Simulation summary

orthorhombic P2 V1 W1 (Imm2); DFT (PBEsol); Poisson's ratio (Hill average): 0.252; longitudinal speed of sound in a polycrystal: 6.678 km/s; transverse speed of sound in a polycrystal: 3.845 km/s; elastic Debye temperature: 533.0 K
rock-salt CaTe (Fm-3m); DFT (r2SCAN); Poisson's ratio (Hill average): 0.231; longitudinal speed of sound in a polycrystal: 4.204 km/s; transverse speed of sound in a polycrystal: 2.488 km/s; elastic Debye temperature: 256.9 K